Calculated properties

Rh2WO6 [P42/mnm], Cr substituting for W, 1 in 4; DFT-HSE06; near-Fermi-level density of states (DOS, window half-width ≈ 0.4 eV): 0.034 states/eV per atom; total magnetization of the cell: 0.000 μ_B; largest local spin magnetic moment μ_spin: 2.118 μ_B